Task: estimate the r2SCAN meta-GGA result for tetragonal RuSn$_3$Sr (I4mm).
Answer: ε$_2$^inter(0.5 eV) 52, ε$_2$^inter(0.75 eV) 31, ε$_2$^inter(1 eV) 25, ε$_2$^inter(1.25 eV) 39, ε$_2$^inter(1.5 eV) 23 and ε$_2$^inter(2 eV) 16

Task: estimate the r2SCAN meta-GGA result for tetragonal GaNSc$_2$Ti (P4/mmm).
Answer: ε$_2$^inter(3 eV) 16 and ε$_2$^inter(5 eV) 6.8

Q: What does r2SCAN meta-GGA give for tetragonal Ag$_9$Au$_2$Sb (P4/mmm)?
A: The ε$_2$^inter(3 eV) is 7.0 and the ε$_2$^inter(5 eV) is 3.8.

Task: estimate the r2SCAN meta-GGA result for monoclinic InPd$_4$Sc (C2/m).
Answer: ε$_2$^inter(0.5 eV) 31, ε$_2$^inter(0.75 eV) 45, ε$_2$^inter(1 eV) 33, ε$_2$^inter(1.25 eV) 28, ε$_2$^inter(1.5 eV) 27 and ε$_2$^inter(2 eV) 19